Formula, Case, Functional, Remark, Result
WOF2(ads) → WF2(ads) + O(ads) on Si-terminated tetragonal WSi2(112), -, optB88-vdW//rev-vdW-DF2, the same calculation in rev-vdW-DF2 missed its lab check, activation barrier from the adsorbed reactant 0.63 eV; energy of the transition state relative to the gas-phase reactant -2.77 eV
decomposition of CH3CH2OH* to CH3CHOH* + H* on the (0001) surface of ruthenium precovered with ethylbenzene at 1.3 molecules per square nanometer, "1.59 nm² cell, PhEt: ethylbenzene", harmonic transition-state theory on RPBE//rev-vdW-DF2, any barrier to entering the layer is left out, "log10 of the reaction probability per collision from the gas (300 °C, if the layer doesn't block it) -15.7"